Computed values

PET-OMat-S (machine-learned potential) run on Fe₅Pt₃Ni₂ [P4/mmm, #123], +1.5% axial strain along [100] at fixed cross-section finished: strain energy per atom = 2.141 meV per atom, σ (uniaxial, tension positive) = 2.008 GPa
DFT-PBE run on In3GaP2As2 [Cm], +2% biaxial strain in the (001) plane finished: strain energy per atom = 6.065 meV per atom, average in-plane stress (tensile positive) = 1.840 GPa
PET-MAD-S 1.6 (machine-learned potential) run on tetragonal SrMoO₄, uniaxial [001] strain of +2% finished: strain energy per atom = 1.368 meV per atom, σ (uniaxial, tension positive) = 1.543 GPa
Tersoff (force field) run on SiGe₇ [Amm2, #38], uniaxial [010] strain of +2% finished: strain energy per atom = 3.994 meV per atom, σ (uniaxial, tension positive) = 2.860 GPa
DFT-r2SCAN run on tetragonal BaTiO₃ [P4mm, #99], -1% biaxial strain parallel to (001) finished: strain energy per atom = 2.433 meV per atom, average in-plane stress (tensile positive) = -2.874 GPa
MACE-MPA-0+D3(BJ) (machine-learned potential) run on SnGe₂SiO₈ [Cmm2, #35], +2% biaxial strain parallel to (001) finished: strain energy per atom = 8.423 meV per atom, average in-plane stress (tensile positive) = 6.565 GPa
DFT-PBEsol run on In₄As₃Sb [Cm, #8], +2% biaxial strain parallel to (001) finished: strain energy per atom = 5.819 meV per atom, average in-plane stress (tensile positive) = 1.558 GPa
DFT-PBE run on Ta₃NbRu₄ [I4/mmm, #139], uniaxial [001] strain of +1.2% (remark: doubtful) finished: strain energy per atom = 1.391 meV per atom
DFT (LDA) run on tetragonal SrTiO₃ [I4/mcm, #140], -1% biaxial strain parallel to (001) finished: strain energy per atom = 2.667 meV per atom, average in-plane stress (tensile positive) = -3.779 GPa
PW91 run on Ti₂Pt₂GeSi [P4̄m2, #115], +1.5% biaxial strain parallel to (001) finished: strain energy per atom = 4.376 meV per atom, average in-plane stress (tensile positive) = 2.729 GPa
EAM (force field) run on WMo [Imma, #74], uniaxial [010] strain of -1.2% finished: strain energy per atom = 2.554 meV per atom, σ (uniaxial, tension positive) = -4.283 GPa
Stillinger-Weber (force field) run on Zn₈S₇Se [P3m1, #156], -1.5% biaxial strain parallel to (0001) finished: strain energy per atom = 3.402 meV per atom, average in-plane stress (tensile positive) = -1.913 GPa
DFT-PBEsol run on InSc₂AlN₄ [P4̄m2, #115], +1.5% biaxial strain parallel to (001) finished: strain energy per atom = 1.807 meV per atom, average in-plane stress (tensile positive) = 1.363 GPa
DFT-PBEsol run on KInClBr [P4mm, #99], -1% biaxial strain parallel to (100) finished: strain energy per atom = 1.225 meV per atom, average in-plane stress (tensile positive) = -0.515 GPa
MACE-MPA-0+D3(BJ) (machine-learned potential) run on Na₂TaNbO₆ [R3, #146], +0.75% shear deformation between [11̄00] and [0001] finished: strain energy per atom = 0.069 meV per atom, σ_shear = 0.223 GPa
PET-OMAD-S (machine-learned potential) run on Ge₃Si₇ [R3m, #160], +0.8% biaxial strain parallel to (010) finished: strain energy per atom = 1.445 meV per atom, average in-plane stress (tensile positive) = 1.356 GPa